Computed values

Crystal  Functional  Remark  Activation enthalpy at 298 K (from separated reactants, singlet path) [kJ/mol]
homogeneous gas-phase silylation step Ta(CH$_{3}$)$_{3}$Cl$_{2}$ + Si$_{2}$H$_{6}$ → Ta(SiH$_{3}$)(CH$_{3}$)$_{3}$Cl + SiH$_{3}$Cl  PBE0-D3(BJ)//ωB97X-D3(BJ)  not checked against measurements  161.5